Calculated properties

Within r²SCAN+rVV10 with HSE06 band edges, AlF<sub>3</sub> (10-14) deposited on BeTe (110) is found to have a valence band step from the substrate to the film of -7.52 eV and a conduction band step from the substrate to the film of 0.846 eV.

Within r²SCAN+rVV10, the Li (100)/NbPd<sub>3</sub> (001) interface is found to have a work of separation of 2.58 J m⁻², a shortest distance across the interface of 2.53 angstrom and a work function of the film minus that of the substrate of -1.30 eV.

the ScPO<sub>4</sub> (110)/trigonal SiO<sub>2</sub> (10-10) interface was studied in r²SCAN+rVV10, where its shortest distance across the interface equals 1.68 angstrom.

La<sub>2</sub>Pd<sub>4</sub>Ge<sub>3</sub>As (P4mm) was studied in r2SCAN, where its E<sub>form</sub> equals -0.9 eV atom⁻¹.

NaH (100) deposited on CuGaS<sub>2</sub> (103) was studied in r²SCAN+rVV10 with HSE06 band edges, where its valence band step from the substrate to the film equals -0.296 eV and its conduction band step from the substrate to the film equals 2.42 eV.

Within r²SCAN+rVV10 with HSE06 band edges, SnSb<sub>2</sub>Te<sub>4</sub> (0001) deposited on cubic ZrO<sub>2</sub> (111) is found to have a valence band step from the substrate to the film of 3.29 eV and a conduction band step from the substrate to the film of -1.49 eV.

Within HSE06 + SOC, an In<sub>0.75</sub>Al<sub>0.0625</sub>Ga<sub>0.1875</sub>P/AlAs heterostructure (substrate: GaAs(001)) is found to have a conduction band step from the first layer to the second layer of 0.125 eV, a valence band step from the second layer to the first layer of 0.140 eV, a calculated energy gap of the first layer of 1.71 eV and a calculated energy gap of the second layer of 1.97 eV.

Within r²SCAN+rVV10, the NbPd<sub>3</sub> (001)/Cu<sub>3</sub>NbSe<sub>4</sub> (100) interface (remark: this method failed a lab check: work of separation) is found to have a work of separation of 1.86 J m⁻².

Within r²SCAN+rVV10, the CuInS<sub>2</sub> (110)/GaSb (110) interface is found to have a work of separation of 0.615 J m⁻², a shortest distance across the interface of 2.45 angstrom and an interfacial dipole energy of 0.524 eV.

Within r²SCAN+rVV10, the PbI<sub>2</sub> (0001) [4H polytype]/GaAs (111)B interface is found to have a work of separation of 0.205 J m⁻², a shortest distance across the interface of 2.94 angstrom and an interfacial dipole energy of -0.810 eV.

Within r²SCAN+rVV10, HgBi<sub>2</sub>S<sub>4</sub> (2L) (remark: this method failed a lab check: normal stiffness) is found to have a normal stiffness of 107 GPa/nm.

Within r²SCAN+rVV10, the InSiTe<sub>3</sub> (0001)/TiS<sub>2</sub> (0001) interface, lattice match 2 is found to have a work of separation of 0.276 J m⁻², a shortest distance across the interface of 3.47 angstrom and an interfacial dipole energy of -0.603 eV.

ordered Mg<sub>0.75</sub>Zn<sub>0.25</sub>Te (P-43m) was studied in HISS, where its calculated E<sub>g</sub> (HISS) equals 3.11 eV and its calculated E<sub>g</sub>^dir − E<sub>g</sub> (HISS) equals 0.00 eV.

Within r²SCAN+rVV10 with HSE06 band edges, Ir(001) on LaAlO3(11−20) (rhombohedral perovskite structure) is found to have an electron Schottky barrier of 2.01 eV.

Within r²SCAN+rVV10 with HSE06 band edges, NiAl (110) on top of NaF (110) is found to have an electron Schottky barrier of 2.54 eV.

Cs<sub>2</sub>S (100) deposited on CaTiO<sub>3</sub> (010) was studied in r²SCAN+rVV10 with HSE06 band edges, where its valence band step from the substrate to the film equals 1.82 eV and its conduction band step from the substrate to the film equals 1.12 eV.